DFT results

Task: estimate the hybrid DFT (HSE06) result for a Ga dopant on a Si site adjacent to a Be dopant on a Si site in 4H-SiC (space group P6_3mc) (ground-state configuration in each charge state) (remark: the spin is unsure; not checked against measurements).
Answer: lowest diagonal component of the elastic dipole tensor in its principal axes, for charge state -1 and a Fermi level at the valence band edge (positive if it swells the crystal) -5.8 eV, intermediate principal value of the force dipole tensor (elastic dipole, positive for dilation of the crystal) in the -1 charge state, E_F at the valence band top 9.0 eV and largest principal value of the elastic dipole tensor in charge state -1 with the Fermi level at the VBM (positive for lattice expansion) 13.0 eV

Task: estimate the DFT (r2SCAN) result for a native O interstitial adjacent to a Si dopant on an Y site in C-type Y2O3 (ground-state configuration in each charge state) (remark: not checked against measurements).
Answer: lowest diagonal component of the elastic dipole tensor in its principal axes, for charge state -1 and a Fermi level at the valence band edge (positive if it swells the crystal) -4.1 eV, intermediate principal value of the force dipole tensor (elastic dipole, positive for dilation of the crystal) in the -1 charge state, E_F at the valence band top -1.2 eV and largest principal value of the elastic dipole tensor in charge state -1 with the Fermi level at the VBM (positive for lattice expansion) 15.4 eV

Q: What does DD-r²SCAN give for a Ti dopant on a Hf site adjacent to a N dopant on an O site in ordered Hf0.5Zr0.5O2 (space group Pc) (ordered alloy, ground-state structure in each charge state) (remark: not checked against measurements)?
A: The lowest diagonal component of the elastic dipole tensor in its principal axes, for charge state -1 and a Fermi level at the valence band edge (positive if it swells the crystal) is -4.5 eV, the intermediate principal value of the force dipole tensor (elastic dipole, positive for dilation of the crystal) in the -1 charge state, E_F at the valence band top is -2.2 eV and the largest principal value of the elastic dipole tensor in charge state -1 with the Fermi level at the VBM (positive for lattice expansion) is 1.6 eV.

Q: What does DD-r²SCAN give for a Na dopant on a Zn site adjacent to a Ga dopant on a Zn site in ZnO (ground-state configuration in each charge state) (remark: not checked against measurements)?
A: The lowest principal elastic dipole moment at charge 0 (positive sign: defect expands the lattice) is 3.1 eV, the intermediate eigenvalue of the elastic dipole tensor in charge state 0 (positive for lattice expansion) is 4.2 eV and the largest principal value of the elastic dipole tensor in charge state 0 (positive for lattice expansion) is 5.1 eV.

Q: What does hybrid DFT (HSE06) give for C on N's site next to Hf on Al's site in wurtzite AlN (space group P63mc) (in its lowest form at each charge) (remark: not checked against measurements)?
A: The lowest principal elastic dipole moment at charge 0 (positive sign: defect expands the lattice) is 8.8 eV, the intermediate eigenvalue of the elastic dipole tensor in charge state 0 (positive for lattice expansion) is 18.2 eV and the largest principal value of the elastic dipole tensor in charge state 0 (positive for lattice expansion) is 18.2 eV.

Q: What does hybrid DFT (HSE06) give for a Zr dopant on a La site adjacent to an Al dopant on a La site in A-type La2O3 (ground-state configuration in each charge state) (remark: not checked against measurements)?
A: The lowest diagonal component of the elastic dipole tensor in its principal axes, for charge state -1 and a Fermi level at the valence band edge (positive if it swells the crystal) is -12.7 eV, the intermediate principal value of the force dipole tensor (elastic dipole, positive for dilation of the crystal) in the -1 charge state, E_F at the valence band top is -6.8 eV and the largest principal value of the elastic dipole tensor in charge state -1 with the Fermi level at the VBM (positive for lattice expansion) is 0.2 eV.

Q: What does DFT (r2SCAN) give for S on As's site next to a vacancy of Ga in CuAu-I ordered InGaAs2 (space group P-4m2) (an ordered alloy, in its lowest form at each charge) (remark: not checked against measurements)?
A: The lowest diagonal component of the elastic dipole tensor in its principal axes, for charge state -2 and a Fermi level at the valence band edge (positive if it swells the crystal) is -8.4 eV, the intermediate principal value of the force dipole tensor (elastic dipole, positive for dilation of the crystal) in the -2 charge state, E_F at the valence band top is -6.2 eV and the largest principal value of the elastic dipole tensor in charge state -2 with the Fermi level at the VBM (positive for lattice expansion) is -4.4 eV.

Task: estimate the DFT (r2SCAN) result for C on As's site next to a vacancy of B in cubic BAs (space group F-43m) (in its lowest form at each charge) (remark: not checked against measurements).
Answer: lowest principal elastic dipole moment at charge 0 (positive sign: defect expands the lattice) -14.7 eV, intermediate eigenvalue of the elastic dipole tensor in charge state 0 (positive for lattice expansion) -14.7 eV and largest principal value of the elastic dipole tensor in charge state 0 (positive for lattice expansion) -3.3 eV

Task: estimate the DFT (r2SCAN) result for Ca on Ga's site next to Li on Ga's site in β-Ga2O3 (space group C2/m) (in its lowest form at each charge) (remark: not checked against measurements).
Answer: lowest diagonal component of the elastic dipole tensor in its principal axes, for charge state -1 and a Fermi level at the valence band edge (positive if it swells the crystal) 0.7 eV, intermediate principal value of the force dipole tensor (elastic dipole, positive for dilation of the crystal) in the -1 charge state, E_F at the valence band top 16.6 eV and largest principal value of the elastic dipole tensor in charge state -1 with the Fermi level at the VBM (positive for lattice expansion) 17.8 eV

Q: What does hybrid DFT (HSE06) give for a Si dopant on an Al site adjacent to a C dopant on an O site in sapphire (Al2O3) (ground-state configuration in each charge state) (remark: the supercell may bias an open shell's anisotropy; not checked against measurements)?
A: The lowest principal elastic dipole moment at charge 0 (positive sign: defect expands the lattice) is 0.1 eV, the intermediate eigenvalue of the elastic dipole tensor in charge state 0 (positive for lattice expansion) is 5.2 eV and the largest principal value of the elastic dipole tensor in charge state 0 (positive for lattice expansion) is 7.9 eV.

Q: What does DD-r²SCAN give for Si on Hf's site next to W on Hf's site in monoclinic HfO2 (space group P21/c) (in its lowest form at each charge) (remark: the supercell may bias an open shell's anisotropy; not checked against measurements)?
A: The lowest diagonal component of the elastic dipole tensor in its principal axes, for charge state +1 and a Fermi level at the valence band edge (positive if it swells the crystal) is -22.6 eV, the intermediate principal value of the force dipole tensor (elastic dipole, positive for dilation of the crystal) in the +1 charge state, E_F at the valence band top is -3.8 eV and the largest principal value of the elastic dipole tensor in charge state +1 with the Fermi level at the VBM (positive for lattice expansion) is -2.0 eV.

Q: What does hybrid DFT (HSE06) give for Al on Zr's site next to Si on Zr's site in monoclinic ZrO2 (space group P21/c) (in its lowest form at each charge) (remark: not checked against measurements)?
A: The lowest diagonal component of the elastic dipole tensor in its principal axes, for charge state -1 and a Fermi level at the valence band edge (positive if it swells the crystal) is -19.6 eV, the intermediate principal value of the force dipole tensor (elastic dipole, positive for dilation of the crystal) in the -1 charge state, E_F at the valence band top is -7.2 eV and the largest principal value of the elastic dipole tensor in charge state -1 with the Fermi level at the VBM (positive for lattice expansion) is 2.6 eV.

Task: estimate the DD-r²SCAN result for B on Si's site next to Se on Si's site in diamond cubic Si (space group Fd-3m) (in its lowest form at each charge).
Answer: lowest principal elastic dipole moment at charge 0 (positive sign: defect expands the lattice) -8.0 eV, intermediate eigenvalue of the elastic dipole tensor in charge state 0 (positive for lattice expansion) -8.0 eV and largest principal value of the elastic dipole tensor in charge state 0 (positive for lattice expansion) -4.4 eV

Q: What does DD-r²SCAN give for a Ti dopant on a Mg site adjacent to a Li dopant on a Mg site in MgO (ground-state configuration in each charge state) (remark: the supercell may bias an open shell's anisotropy; not checked against measurements)?
A: The lowest principal elastic dipole moment at charge 0 (positive sign: defect expands the lattice) is -0.4 eV, the intermediate eigenvalue of the elastic dipole tensor in charge state 0 (positive for lattice expansion) is 1.5 eV and the largest principal value of the elastic dipole tensor in charge state 0 (positive for lattice expansion) is 2.1 eV.

Q: What does hybrid DFT (HSE06) give for a N vacancy defect adjacent to a Cd dopant on a Ga site in GaN (ground-state configuration in each charge state) (remark: not checked against measurements)?
A: The lowest principal elastic dipole moment at charge 0 (positive sign: defect expands the lattice) is 1.1 eV, the intermediate eigenvalue of the elastic dipole tensor in charge state 0 (positive for lattice expansion) is 4.5 eV and the largest principal value of the elastic dipole tensor in charge state 0 (positive for lattice expansion) is 5.6 eV.

Task: estimate the DFT (r2SCAN) result for antisite S on the Zn sublattice in cubic ZnS (ground-state configuration in each charge state) (remark: not checked against measurements).
Answer: lowest principal elastic dipole moment at charge 0 (positive sign: defect expands the lattice) 2.8 eV, intermediate eigenvalue of the elastic dipole tensor in charge state 0 (positive for lattice expansion) 2.8 eV and largest principal value of the elastic dipole tensor in charge state 0 (positive for lattice expansion) 7.9 eV

Task: estimate the HSEsol result for H in an interstitial position adjacent to a Ca dopant on a La site in rhombohedral perovskite LaAlO3 (ground-state configuration in each charge state) (remark: rough, as the host's stress is far from linear; the supercell may bias an open shell's anisotropy; not checked against measurements).
Answer: lowest diagonal component of the elastic dipole tensor in its principal axes, for charge state +1 and a Fermi level at the valence band edge (positive if it swells the crystal) -1.6 eV, intermediate principal value of the force dipole tensor (elastic dipole, positive for dilation of the crystal) in the +1 charge state, E_F at the valence band top 0.9 eV and largest principal value of the elastic dipole tensor in charge state +1 with the Fermi level at the VBM (positive for lattice expansion) 7.5 eV

Task: estimate the RPBE result for In on Nb's site next to a vacancy of Nb in Nb (space group Im-3m) (in the lowest form on its migration path) (remark: a rival form or path lies close; the same calculation in PBEsol missed its lab check).
Answer: lowest principal value of the force dipole tensor (positive when it dilates the crystal) -6.2 eV, second-largest principal component of the elastic dipole tensor (positive if the defect expands the lattice) -3.2 eV and elastic dipole tensor, max. principal value (> 0 for expansion) -3.2 eV

Q: What does hybrid DFT (HSE06) give for Al on Ca's site next to a vacancy of Ca in CaF2 (space group Fm-3m) (in the lowest form on its migration path) (remark: a rival form or path lies close; not checked against measurements)?
A: The lowest diagonal component of the elastic dipole tensor in its principal axes, for charge state -1 and a Fermi level at the valence band edge (positive if it swells the crystal) is 4.2 eV, the intermediate principal value of the force dipole tensor (elastic dipole, positive for dilation of the crystal) in the -1 charge state, E_F at the valence band top is 6.1 eV and the largest principal value of the elastic dipole tensor in charge state -1 with the Fermi level at the VBM (positive for lattice expansion) is 7.2 eV.

Q: What does hybrid DFT (HSE06) give for H in an interstitial position adjacent to a S dopant on a P site in InP (ground-state configuration in each charge state) (remark: the pair may not be bound)?
A: The lowest diagonal component of the elastic dipole tensor in its principal axes, for charge state +2 and a Fermi level at the valence band edge (positive if it swells the crystal) is 6.6 eV, the intermediate principal value of the force dipole tensor (elastic dipole, positive for dilation of the crystal) in the +2 charge state, E_F at the valence band top is 7.0 eV and the largest principal value of the elastic dipole tensor in charge state +2 with the Fermi level at the VBM (positive for lattice expansion) is 10.1 eV.

Q: What does hybrid DFT (HSE06) give for a S dopant on an O site adjacent to a P dopant on a Si site in alpha-quartz SiO2 (ground-state configuration in each charge state) (remark: not checked against measurements)?
A: The lowest diagonal component of the elastic dipole tensor in its principal axes, for charge state +1 and a Fermi level at the valence band edge (positive if it swells the crystal) is -2.9 eV, the intermediate principal value of the force dipole tensor (elastic dipole, positive for dilation of the crystal) in the +1 charge state, E_F at the valence band top is 0.6 eV and the largest principal value of the elastic dipole tensor in charge state +1 with the Fermi level at the VBM (positive for lattice expansion) is 6.6 eV.

Task: estimate the DFT (r2SCAN) result for Cr in an interstitial position in bromellite (BeO) (most stable configuration on the diffusion path) (remark: the supercell may bias an open shell's anisotropy; not checked against measurements).
Answer: lowest principal elastic dipole moment at charge 0 (positive sign: defect expands the lattice) 24.5 eV, intermediate eigenvalue of the elastic dipole tensor in charge state 0 (positive for lattice expansion) 24.5 eV and largest principal value of the elastic dipole tensor in charge state 0 (positive for lattice expansion) 40.0 eV

Task: estimate the DD-r²SCAN result for an Au dopant on a Ga site in GaAs (ground-state configuration in each charge state) (remark: the spin is unsure).
Answer: lowest principal elastic dipole moment at charge 0 (positive sign: defect expands the lattice) -1.0 eV, intermediate eigenvalue of the elastic dipole tensor in charge state 0 (positive for lattice expansion) 0.0 eV and largest principal value of the elastic dipole tensor in charge state 0 (positive for lattice expansion) 6.6 eV

Task: estimate the DFT (r2SCAN) result for a C-vacancy complex in Ge (ground-state configuration in each charge state).
Answer: lowest diagonal component of the elastic dipole tensor in its principal axes, for charge state -2 and a Fermi level at the valence band edge (positive if it swells the crystal) -21.7 eV, intermediate principal value of the force dipole tensor (elastic dipole, positive for dilation of the crystal) in the -2 charge state, E_F at the valence band top -13.7 eV and largest principal value of the elastic dipole tensor in charge state -2 with the Fermi level at the VBM (positive for lattice expansion) -7.3 eV